With r2SCAN+rVV10, we obtain for monoclinic Pb₂CdWO₆ (Cm, no. 8) a magnetic moment per atom of 0.00 μB per atom. With r2SCAN, we obtain for tetragonal MnRuRhGe (P4/nmm, no. 129) an average volume per atom of 13.5 Å³/atom. Calculations on monoclinic CuTe₂Cl (P2₁/c, no. 14) with r2SCAN+D4 yield a theoretical monolayer E_g,dir − E_g of 0.22 eV, an isolated-layer ionization energy IE (work function if metallic) of 5.21 eV, a work function difference ΔΦ between the two faces of a free-standing layer of 0.00 eV, a theoretical band gap shift of the free-standing single layer relative to the bulk of 0.37 eV and a net magnetic moment per unit area of a freestanding monolayer of 0 μB per nm². Calculations on hematite (Fe₂O₃) with HSE06+D3 yield a theoretical electronic band gap of 3.42 eV. Measurements on it find a band gap of 2.3 eV (approximate). With PBE, we obtain for tetragonal AgRuF₆ (P4₂/mcm, no. 132) a magnetic moment per atom of 0.00 μB per atom. With PBE, we obtain for orthorhombic In₂S₃ (Pmmn, no. 59) a magnetic moment per atom of 0.00 μB per atom. Calculations on orthorhombic CrGe (Pnma, no. 62) (non-spin-polarized) with r2SCAN yield an average volume per atom of 13.8 Å³/atom. Calculations on Li2BeH4 (R-3) (compare: structure) with RPBE yield a bandgap computed using the RPBE functional of 4.73 eV.